{"formula": "chalcopyrite LiInSe2", "sg": "I-42d", "xc": "r2SCAN", "remark": "signs depend on the cell's orientation", "SHG coefficient d14 [pm/V]": 19.9}
{"formula": "Bi4Cu3La3", "sg": "No. 220", "case": "300 K", "xc": "r2SCAN+rVV10", "50% quantile of the κL-weighted phonon frequency distribution [cm^-1]": 42, "90% quantile of the κL-weighted phonon frequency distribution [cm^-1]": 88}
{"formula": "AlB4BiGa2O12", "sg": "No. 5", "case": "600 K", "xc": "r2SCAN", "50% quantile of the κL-weighted phonon frequency distribution [cm^-1]": 79, "90% quantile of the κL-weighted phonon frequency distribution [cm^-1]": 261}
{"formula": "Lu3O12Y5", "sg": "No. 1", "xc": "r2SCAN", "remark": "without LO-TO splitting", "maximum zone-center phonon frequency (no LO-TO splitting) [cm^-1]": 601}